Calculated properties

crystal, space group, case, functional, remark, formation energy relative to that of another arrangement of the same pair [eV], "relative formation energy of N (most stable site = 0) under extreme Zr-rich conditions, at which a native defect forms at no energy cost [eV]", "relative formation energy of N (most stable site = 0) under extreme Al-rich conditions, at which a native defect forms at no energy cost [eV]", relative formation energy of N (most stable site = 0) at chemical potentials midway between the two limits [eV]
orthorhombic ZrAl, Cmcm, "nitrogen–vacancy defect pair (N_i–Vac_Zr), in a hole beside the vacant site", r2SCAN meta-GGA, not checked against measurements, -0.56, 3.36, 2.02, 2.69